With DFT (r2SCAN), we obtain for Ti3Ni4Bi2Sb2 (I-42m) an averaged Ti self-IFC of 153 N/m, an averaged Ni self-IFC of 159 N/m, an averaged Bi self-IFC of 165 N/m and an averaged Sb self-IFC of 190 N/m.

Calculations on Ni3Ca2O8 (C2/m, #12) with r2SCAN+U yield an averaged Ca self-IFC of 153 N/m, an averaged Ni self-IFC of 556 N/m and an averaged O self-IFC of 240 N/m.

Calculations on Pt2Ca2Ge (C2/c, #15) with DFT (r2SCAN) yield an averaged Ca self-IFC of 70 N/m, an averaged Pt self-IFC of 121 N/m and an averaged Ge self-IFC of 113 N/m.

With DFT (r2SCAN), we obtain for ScWN3 (P21/m) an averaged Sc self-IFC of 190 N/m, an averaged W self-IFC of 694 N/m and an averaged N self-IFC of 291 N/m.

With DFT (r2SCAN), we obtain for SrCaGa4O8 (Imm2) an averaged Sr self-IFC of 65 N/m, an averaged Ca self-IFC of 125 N/m, an averaged Ga self-IFC of 391 N/m and an averaged O self-IFC of 235 N/m.

Calculations on Rb2Pd3S4 (Fmmm) with DFT (r2SCAN) yield an averaged Rb self-IFC of 20 N/m, an averaged Pd self-IFC of 187 N/m and an averaged S self-IFC of 129 N/m.

With DFT (r2SCAN), we obtain for La(CN2)F (Cmcm) an averaged La self-IFC of 165 N/m, an averaged C self-IFC of 899 N/m, an averaged N self-IFC of 506 N/m and an averaged F self-IFC of 54 N/m.

With DFT (r2SCAN), we obtain for Mn5C2 (C2/c, #15) an averaged Mn self-IFC of 181 N/m and an averaged C self-IFC of 160 N/m.

Calculations on InMgF5 (C2/c, #15) with DFT (r2SCAN) yield an averaged Mg self-IFC of 205 N/m, an averaged In self-IFC of 323 N/m and an averaged F self-IFC of 128 N/m.

Calculations on BiMg2InO6 (R3) with DFT (r2SCAN) yield an averaged Bi self-IFC of 466 N/m, an averaged Mg self-IFC of 163 N/m, an averaged In self-IFC of 256 N/m and an averaged O self-IFC of 191 N/m.

Calculations on Zn2Ge3O8 (P4_332, #212) with DFT (r2SCAN) yield an averaged Zn self-IFC of 181 N/m, an averaged Ge self-IFC of 450 N/m and an averaged O self-IFC of 276 N/m.

With DFT (r2SCAN), we obtain for CrMn2Se3S (Cm, #8) an averaged Mn self-IFC of 87 N/m, an averaged Cr self-IFC of 153 N/m, an averaged Se self-IFC of 105 N/m and an averaged S self-IFC of 116 N/m.